Computed values

Lu4IrCuZn2(10-10) surface [R-3m, #166], 5.5 Å film
functional: DFT (PBEsol)
E_vac − EF: 3.4 eV

tetragonal LaC2 [I4/mmm], (110) surface, 5.6 Å film
functional: DFT-LDA
calculated E_gap: 0.0 eV
lab value: bulk LaC2 (tI6 (CaC2 type), I4/mmm): band gap = 0 eV (a metal, no gap)

MgGaN [P4/nmm], (100) surface, 6.3 Å film
functional: SevenNet-l3i5 (machine-learned potential)
surface energy σ: 0.7 J/m2

Hg2SSe [P3m1]
functional: PET-OMAD-S (machine-learned potential)
mean atomic volume: 27 Å^3/atom

FeGa3 [P4_2/mnm, #136]
functional: HSE06 hybrid DFT
calculated width of the largest electronic gap close to EF: 0.951 eV
calculated energy separation between the highest filled and lowest empty states: 0.951 eV

TiTaNb2N4 [P3m1], neutral N vacancy (next to 3 Ta and 3 Ti), under +1.5% of biaxial strain in the (0001) plane, 32-atom cell
functional: DFT (PBEsol)
near-Fermi-level density of states (DOS, window half-width ≈ 0.4 eV): 0.363 states/eV per atom

Hf3Sb(0001) surface [P6_3/mmc, #194], 7.7 Å film
functional: DFT (PBE)
E_vac − EF: 4.0 eV

L10 AuCu [P4/mmm], (110) surface, 8.0 Å film
functional: EAM (force field)
surface energy σ: 1.3 J/m2

LiCoAs [P4/nmm, #129]
functional: r2SCAN meta-GGA
near-Fermi-level density of states (DOS, window half-width ≈ 0.2 eV): 0.666 states/eV per atom

CaMnF4 [I4/mcm, #140], In dopant on a Ca site, 1 in 4
functional: HSEsol
calculated width of the largest electronic gap close to EF: 2.349 eV
calculated energy separation between the highest filled and lowest empty states: 1.113 eV
total magnetic moment per cell: 19 μB
maximum site-projected spin moment: 4.225 μB

GaN, C dopant on a N site, 1 in 18
functional: DFT (PBEsol)
a-axis lattice constant: 3.183 angstrom
lattice parameter c: 5.209 angstrom
average distance from the dopant site to its 4 nearest neighbors: 1.952 angstrom
relative change in volume per atom: 0.600 %

SnSb2Te4 [R-3m, #166], 2D form, 1 layer
functional: r2SCAN+rVV10
ionization potential (IP): 5.0 eV

Na3OCl [Pm-3m], Pb substituting for Na, 1 in 24
functional: MACE-MPA-0+D3(BJ) (machine-learned potential)
energy of substitution: 2.3 eV

FePd [R-3m, #166], neutral Pd-site vacancy, 32-atom cell
functional: DFT (PBEsol)
near-Fermi-level density of states (DOS, window half-width ≈ 0.4 eV): 0.977 states/eV per atom
spin polarisation near the Fermi level: -61.79 %
total magnetic moment per cell: 49.96 μB
maximum site-projected spin moment: 2.881 μB

trigonal GeSb4Te7, Pb dopant on a Sb site (site 2 of 2), 1 in 12
functional: rev-vdW-DF2
a-axis lattice constant: 4.295 angstrom
lattice parameter c: 23.78 angstrom
average distance from the dopant site to its 6 nearest neighbors: 3.209 angstrom
relative change in volume per atom: 0.060 %

BaTe3(100) surface [P-42_1m, #113], 4.0 Å film
functional: DFT (PBE)
EA: 2.9 eV